We ran DFT (r2SCAN) on monoclinic Mg<sub>2</sub>MnSc<sub>3</sub>S<sub>8</sub> in C2/m and found that its electron effective mass is 0.74 electron masses. When BaSr3Co4O12 in P1 is calculated with r²SCAN+U, the electron effective mass is 22.00 electron masses. When CaNiTi2O6 in C2/c is calculated with r²SCAN+U, the electron effective mass is 11.00 electron masses. We ran r²SCAN+rVV10 on triclinic Sc(NH<sub>3</sub>)<sub>3</sub>Cl<sub>3</sub> in P-1 and found that its electron effective mass is 8.80 electron masses.